DFT results

r2SCAN run on indium replacing silicon at site 1 (surrounded by 3 Ti and 3 Si) in atomic plane 1 of sample 7 of an amorphous Ti0.50Si0.50 contact on silicon finished: volume added by the dopant = 9.55 Å³, energy left once the dopant is taken out = 0.00036 eV, volume change left once the dopant is taken out, in size = 0.044 Å³
r2SCAN run on silicon contacted by amorphous Ti0.50Si0.50 (sample 3) with As in place of Si at site 1 of plane 4 (4 neighboring Si atoms) finished: volume added by the dopant = 5.42 Å³, energy left once the dopant is taken out = 0.0018 eV, volume change left once the dopant is taken out, in size = 0.081 Å³
r2SCAN run on P for Si in the film (site 1, with 4 Ti and 1 Si as neighbours) at a contact of amorphous Ti0.50Si0.50 on Si, sample 1 finished: volume added by the dopant = -1.77 Å³, energy left once the dopant is taken out = 0.00039 eV, volume change left once the dopant is taken out, in size = 0.013 Å³
r2SCAN run on phosphorus replacing silicon at site 4 (surrounded by 1 Ni and 4 Si) in atomic plane 1 of sample 3 of an amorphous Ni0.50Si0.50 contact on silicon finished: volume added by the dopant = -1.31 Å³, energy left once the dopant is taken out = 0.0010 eV, volume change left once the dopant is taken out, in size = 0.063 Å³